When Ba7 Ca1 Sr4 (space group No. 164) is calculated with DFT (PBEsol), the V/N is 54.3 Å3/atom.

We ran DFT (PBEsol) on a neutral Cu vacancy defect (VCu) in Cs2 Cu1 K2 Rb1 Sb2 (space group No. 166) (supercell of 32 atoms) and found that its total magnetic moment per cell is 0.997 μ_B and its largest local magnetic moment (spin contribution) is 0.237 μ_B.